Simulation summary

1. TlVCl3 (P63/mmc): r2SCAN meta-GGA μ_0M (r2SCAN) 0.00 T
2. BiI3-type FeCl<sub>3</sub>: r2SCAN meta-GGA μ_0M (r2SCAN) 0.00 T
3. Tl<sub>3</sub>FeF<sub>6</sub> (No. 225): r2SCAN meta-GGA μ_0M (r2SCAN) 0.00 T
4. NaFeO2 (P41212): r2SCAN meta-GGA μ_0M (r2SCAN) 0.00 T
5. LaCo (No. 166): r2SCAN meta-GGA μ_0M (r2SCAN) 0.44 T
6. FeTcF<sub>7</sub> (No. 2): r2SCAN meta-GGA μ_0M (r2SCAN) 0.00 T
7. cubic double perovskite Sr<sub>2</sub>MnTeO<sub>6</sub>: r2SCAN meta-GGA μ_0M (r2SCAN) 0.00 T
8. RbLiOs<sub>2</sub>O<sub>6</sub> (No. 162): r2SCAN meta-GGA μ_0M (r2SCAN) 0.00 T
9. OsSBr<sub>7</sub> (No. 1): r2SCAN meta-GGA μ_0M (r2SCAN) 0.00 T
10. FePtGe<sub>2</sub> (No. 11): r2SCAN meta-GGA μ_0M (r2SCAN) 0.00 T
11. MnPtO3 (R-3): r2SCAN meta-GGA μ_0M (r2SCAN) 0.00 T
12. CuCrCl<sub>4</sub> (No. 123): r2SCAN meta-GGA μ_0M (r2SCAN) 0.00 T